Calculated properties

crystal  symmetry  functional  remark  result
S₂Se₄Sn₂Zr  P3m1  vdW-DF  -  hole mass (harmonic mean over directions) 0.706 m_e
InAlS3  R3m  r2SCAN+D4  doubtful  hole mass (harmonic mean over directions) 0.840 m_e
CdSTe₄Zn₄  Imm2  DFT-LDA  -  hole mass (harmonic mean over directions) 0.169 m_e
I₃Rb₂Tl  Immm  HISS+SOC  doubtful  hole mass (harmonic mean over directions) 1.030 m_e
Ga2AlAs3  C222  TASK  -  hole mass (harmonic mean over directions) 0.205 m_e
BiNbO₄  Cmc2₁  DFT (PBEsol)  -  hole mass (harmonic mean over directions) 1.458 m_e
Cd₈S₂Se₃Te₃  P1  optPBE-vdW  -  hole mass (harmonic mean over directions) 0.182 m_e; energy of mixing from Cd4SSe3 and Cd4STe3 in the Pmn21 structure 4.852 meV/atom
MgCdZn5O7  R3m  r2SCAN meta-GGA  -  hole mass (harmonic mean over directions) 0.799 m_e
BaW2S6  C2/m  DFT-LDA  -  hole mass (harmonic mean over directions) 0.575 m_e
AlGaS₄Sr  I222  LMBJ  doubtful  hole mass (harmonic mean over directions) 1.076 m_e
AlCu₂InSe₂Te₂  P1  DFT (PBEsol)  -  hole mass (harmonic mean over directions) 0.164 m_e; shear modulus (Hill average) 24.15 GPa; Young's modulus (Hill average) 63.93 GPa; Poisson's ratio (Hill average) 0.323; longitudinal speed of sound in a polycrystal 4.064 km/s
K2LiSb  F-43m  DFT-LDA  -  hole mass (harmonic mean over directions) 0.354 m_e